{"compound": "h-BN", "space_group": "P63/mmc", "system": "B on N's site next to B on N's site, at the measured lattice, charge +1, spin 1/2, about Cs symmetry, nucleus: B with 4 B at 1.56 to 1.81 Å, part of the defect and with the most spin, mean of 2 alike", "method": "DD-PBE0 on HSE06 geometries", "isotropic component of the boron-11 hyperfine interaction [MHz]": 14.4, "axial part b of the boron-11 hyperfine tensor (where A∥ = a + 2b) [MHz]": 14.7, "¹¹B quadrupolar coupling constant CQ [MHz]": 4.39, "net spin within the atom's Voronoi cell [electrons]": 0.253}